Simulation summary

compound & space group & system & functional & remark & result \\
\hline
CoAl & Pm-3m & Br migration by the interstitial mechanism & r²SCAN & not checked against measurements; run without spin, though r2SCAN would give the crystal moments; the small cell strains the interstitial, raising its energy; the small cell strains the saddle, raising its energy & 3D migration energy barrier E$_{m}$ without zero-point correction 0.49 eV; migration energy for three-dimensional diffusion including zero-point energy 0.48 eV \\
zirconium disilicide & Cmcm & carbon interstitial migration & RPBE on rescaled r2SCAN geometries & not checked against measurements; the barrier for three-dimensional diffusion is at rougher settings; one hop wasn't confirmed by a DFT saddle, so a barrier may be higher & 3D migration energy barrier E$_{m}$ without zero-point correction 1.51 eV; ZPE-corrected 3D migration barrier (ZPE from r2SCAN) 1.45 eV \\
wolfram & Pm$\bar{3}$n & boron interstitial migration & r²SCAN & this method missed its lab check on diffusivities & 3D migration energy barrier E$_{m}$ without zero-point correction 0.67 eV; migration energy for three-dimensional diffusion including zero-point energy 0.64 eV \\